DFT results

WC gives Sc2GeSiO7 (Cm) (remark: doubtful) a hole effective mass (harmonic mean over directions) of 3.073 m0.
GGA-PBE gives Al5NP4 (Imm2) (-0.8% uniaxial strain along [010]) a hole effective mass (harmonic mean over directions) of 0.437 m0, a ΔE vs. the undeformed cell of 0.551 meV atom⁻¹ and a σ_uniaxial (tensile > 0) of -1.183 GPa.
GFN1-xTB (tight binding) predicts that orthorhombic AlB6N7 (Fmm2, No. 42) (at 2 GPa) has a hole effective mass (harmonic mean over directions) of 1.970 m0.
rev-vdW-DF2 predicts that trigonal ordered WS0.5Se0.5Te (P3m1, No. 156) (biaxial ε_∥ = -1.5%, (0001) plane) has a hole effective mass (harmonic mean over directions) of 1.055 m0, a ΔE vs. the undeformed cell of 6.564 meV atom⁻¹ and a ⟨σ_∥⟩ (tension positive) of -3.164 GPa.
r2SCAN+D3(BJ) gives trigonal gallium aluminum nitride (Ga2AlN3) (P3m1, No. 156) (uniaxial strain ε = +1.5% along [11-20]) a hole effective mass (harmonic mean over directions) of 0.503 m0, a ΔE vs. the undeformed cell of 2.223 meV atom⁻¹ and a σ_uniaxial (tensile > 0) of 4.413 GPa.
WC gives GeC2O6 (C222) a hole effective mass (harmonic mean over directions) of 1.957 m0.
vdW-DF-cx predicts that monoclinic silver copper oxide (Ag3Cu5O4) (Cm, No. 8) (biaxial ε_∥ = -1.5%, (001) plane) (remark: doubtful: the gap is so narrow that the bands may be inverted) has a hole effective mass (harmonic mean over directions) of 0.536 m0.
GGA-PBE gives orthorhombic strontium magnesium oxide (SrMgO2) (Pnma, No. 62) a hole effective mass (harmonic mean over directions) of 1.010 m0.
r2SCAN+D3(BJ)-ATM gives monoclinic tantalum iridium oxide (TaIrO4) (P21/c, No. 14) (at 20 GPa) (remark: doubtful) a hole effective mass (harmonic mean over directions) of 1.081 m0.
revPBE predicts that tetragonal aluminium niobate (I41/a, No. 88) has a hole effective mass (harmonic mean over directions) of 1.069 m0.
LDA predicts that tetragonal yttrium gallium nitride (YGaN2) (P-4m2, No. 115) has a hole effective mass (harmonic mean over directions) of 1.321 m0, a G_VRH of 30.16 GPa, a Hill Young's modulus E_H of 84.46 GPa, a c11 of 229.2 GPa and a c12 of 70.76 GPa.
r²SCAN gives trigonal cesium palladium carbide (Cs2PdC2) (P-3m1, No. 164) (remark: doubtful) a hole effective mass (harmonic mean over directions) of 0.614 m0.
LDA predicts that orthorhombic ordered Al0.5Ga0.5BN2 (Amm2, No. 38) (uniaxial strain ε = +1% along [001]) has a hole effective mass (harmonic mean over directions) of 0.629 m0.
GGA-PBE predicts that orthorhombic ordered SnS0.5Se0.25Te0.25 (Pmm2, No. 25) (remark: doubtful: the gap is so narrow that the bands may be inverted) has a hole effective mass (harmonic mean over directions) of 0.130 m0.
GGA-PBEsol predicts that orthorhombic cadmium manganese zinc sulfide (CdMnZnS3) (Imm2, No. 44) (biaxial ε_∥ = +1.5%, (001) plane) (remark: doubtful) has a hole effective mass (harmonic mean over directions) of 2.328 m0.
GGA-PBE predicts that orthorhombic MgGeSb2 (Pna21, No. 33) (+1% biaxial strain in (001), no Poisson relaxation) has a hole effective mass (harmonic mean over directions) of 0.085 m0.
r²SCAN predicts that monoclinic ordered NaGa0.5Al0.5O2 (Pc, No. 7) has a hole effective mass (harmonic mean over directions) of 3.140 m0.
GGA-PBE gives monoclinic NaMgBO3 (C2/c, No. 15) (uniaxial strain ε = -0.5% along [100]) a hole effective mass (harmonic mean over directions) of 1.617 m0, a ΔE vs. the undeformed cell of 0.212 meV atom⁻¹ and a σ_uniaxial (tensile > 0) of -1.004 GPa.
r²SCAN predicts that orthorhombic lead zirconium titanium oxide (Pb3ZrTi2O9) (Cmmm, No. 65) (at 4 GPa) has a hole effective mass (harmonic mean over directions) of 0.490 m0.
GGA-PBE gives hexagonal hafnium tin nitride (Hf3Sn3N8) (P-6, No. 174) (remark: doubtful) a hole effective mass (harmonic mean over directions) of 1.228 m0.
MS2 predicts that monoclinic ordered CsAl0.5Ga0.5S2 (C2, No. 5) (+2.4% biaxial strain in (001), no Poisson relaxation) (remark: doubtful) has a hole effective mass (harmonic mean over directions) of 2.718 m0.
vdW-DF-cx gives m-hafnia (uniaxial ε_[010] = +3%, ε_⊥ = 0) a hole effective mass (harmonic mean over directions) of 2.463 m0.
GGA-PBEsol gives orthorhombic Cs3Cl2Br (Immm, No. 71) (remark: doubtful) a hole effective mass (harmonic mean over directions) of 1.567 m0.
r²SCAN gives Li7NbAs4 (C2/c) (remark: doubtful) a hole effective mass (harmonic mean over directions) of 1.285 m0.